Gd3Fe4CmO12 (space group Pm) / r2SCAN+U / atomic volume: 11.6 Å^3/atom
U3Ta2NbC6 (space group C2/m) / DFT (r2SCAN) / electronic density of states N(EF) with SO coupling: 0.70 per eV per atom
Pt4GaSb (space group P4/mmm) / DFT (r2SCAN) / average Bader volume per Pt atom: 20.3 Å³ / average Bader volume per Ga atom: 10.0 Å³ / average Bader volume per Sb atom: 16.3 Å³
Ti5TaSn2 (space group I4/mmm) / DFT (r2SCAN) (remark: metallic, and in good metals electrons carry most of the heat) / bulk-to-shear modulus ratio: 3.34 / longitudinal speed of sound: 4.87 km/s / sound velocity vT (shear mode): 2.25 km/s / mean acoustic wave velocity: 2.54 km/s / TD: 288 K / minimum lattice thermal conductivity: 0.76 W/(m K)